Task: estimate the r²SCAN+rVV10 result for MgHg3S3Se in R3m.
Answer: theoretical band gap 0.0 eV

Q: What does DFT-HSE06 give for the Ni<sub>3</sub>HfGe<sub>2</sub>(10-10) surface in P6<sub>3</sub>/mmc, #194 (10.5 Å thick film) (remark: doubtful: it includes the strain energy of another functional's geometry)?
A: The surface energy is 1.8 J/m².

Task: estimate the DFT-PBEsol result for the CuBaSi(001) surface in P2<sub>1</sub>3, #198 (9.8 Å thick film).
Answer: surface energy 0.8 J/m²

Q: What does HSEsol give for CdNa<sub>2</sub>SiSe<sub>2</sub>S<sub>2</sub> in C2, #5?
A: The hole mass (harmonic mean over directions) is 0.760 m_e and the energy of mixing from Na2CdSiSe4 and Na2CdSiS4 in the I-42m structure is 2.359 meV/atom.

Task: estimate the SG4 result for Ga<sub>9</sub>Zn<sub>2</sub>Ca<sub>3</sub> in C2/m, #12.
Answer: density of states within about 0.4 eV of the Fermi level 0.337 states/eV per atom

Task: estimate the r²SCAN+D3(BJ)-ATM result for Ge<sub>3</sub>C in R-3m, #166.
Answer: theoretical band gap 0.0 eV

Task: estimate the SevenNet-l3i5 (machine-learned potential) result for GaTiZr<sub>2</sub>C in Cmcm, #63.
Answer: volume 17 Å³ per atom

Q: What does PET-OMat-S (machine-learned potential) give for Ti substituting for vanadium in Rh<sub>6</sub>WV in P-6m2, #187 (1 in every 6 substituted)?
A: The substitution energy is -1.0 eV.

Task: estimate the DFT-r2SCAN result for CuMoTi in P4/nmm, #129.
Answer: formation energy -0.2 eV per atom

Q: What does HSE06+D3 give for OsHBr6 in C2/m?
A: The theoretical band gap is 1.1 eV.

Task: estimate the DFT (LDA) result for the Cd<sub>2</sub>Cs<sub>2</sub>OSe<sub>2</sub>(010) surface in C2/m, #12 (10.8 Å thick film) (remark: doubtful: it includes the strain energy of another functional's geometry).
Answer: surface energy 0.4 J/m²

Q: What does CAM-B3LYP give for As substituting for P (next to 3 Ca and 4 Zn) in Zn<sub>2</sub>Ca<sub>2</sub>P<sub>3</sub> in P-1, #2 (1 in every 12 substituted)?
A: The theoretical widest gap near the Fermi level is 4.158 eV and the theoretical gap between filled and empty levels is 4.158 eV.

Q: What does HISS give for Ti substituting for Sc in Ga<sub>2</sub>Cu<sub>2</sub>ScY in P-3m1, #164 (1 in every 6 substituted)?
A: The density of states within about 0.4 eV of the Fermi level is 0.350 states/eV per atom.

Task: estimate the HISS result for Sn<sub>2</sub>VBaF<sub>8</sub> in P-1, #2.
Answer: magnetic moment 0.2 μB per atom

Q: What does DFT-r2SCAN give for S substituting for Se (site 2 of 4) in Cd<sub>5</sub>MgSe<sub>6</sub> in R3, #146 (1 in every 12 substituted)?
A: The lattice constant a is 7.456 Å, the lattice constant c is 21.05 Å, the mean distance from the doped site to its 4 nearest neighbours is 2.559 Å and the change in volume per atom is -1.054 %.

Q: What does DFT-HSE06 give for a neutral La vacancy in SnRhIrLaP in P4/nmm, #129 (30 atoms/cell)?
A: The density of states within about 0.4 eV of the Fermi level is 0.368 states/eV per atom.

Q: What does DFT (LDA) give for Ge substituting for Ga in SC16 GaAs (Ge doping level: 6.25%) (remark: doubtful: the k-mesh, or the interpolation on it, may be too coarse)?
A: The net spin moment of the cell is 0.404 μB and the largest spin moment on one atom is 0.041 μB.

Task: estimate the optPBE-vdW result for a neutral Pd vacancy (site 2 of 4) in Ag<sub>2</sub>Pd<sub>9</sub>Fe in P4/mmm, #123 (24 atoms/cell).
Answer: density of states within about 0.4 eV of the Fermi level 0.970 states/eV per atom, spin polarisation near the Fermi level -22.28 %, net spin moment of the cell 9.425 μB and largest spin moment on one atom 3.249 μB

Task: estimate the DFT-PBEsol result for a neutral Sb vacancy (site 1 of 4) in Al<sub>5</sub>In<sub>2</sub>Sb<sub>7</sub> in Imm2, #44 (28 atoms/cell).
Answer: mean outward shift of the defect site's first shell of neighbours -0.314 Å and largest shift of a host atom 0.723 Å

Q: What does DFT-PBEsol give for Be<sub>3</sub>Hg<sub>2</sub>Se<sub>3</sub>Te<sub>2</sub> in Cm, #8?
A: The onset of strong absorption (10 per μm) is 1.974 eV, the reflectance at 589 nm is 34.99 %, the refractive index at 589 nm is 3.768, the extinction coefficient at 589 nm is 0.671, the refractive index at 193 nm is 1.777 and the extinction coefficient at 193 nm is 2.375.

Task: estimate the PET-OMat-S (machine-learned potential) result for Ge substituting for Sn (site 3 of 3) in Sn<sub>4</sub>AlAg<sub>3</sub>Ca<sub>2</sub> in C222, #21 (1 in every 12 substituted).
Answer: substitution energy -0.1 eV

Q: What does DFT-HSE06 give for Ti5MnIr6 in Immm?
A: The density of states within about 0.4 eV of the Fermi level is 0.329 states/eV per atom, the spin polarisation near the Fermi level is 5.40 % and the largest spin moment on one atom is 4.100 μB.

Task: estimate the N12 result for the Zr<sub>4</sub>BTe<sub>4</sub>(010) surface in C2/m, #12 (3.7 Å thick film).
Answer: work function 3.8 eV

Q: What does DFT-r2SCAN give for CuCo<sub>4</sub>Sc<sub>5</sub> in P4/mmm, #123?
A: The density of states within about 0.2 eV of the Fermi level is 0.439 states/eV per atom.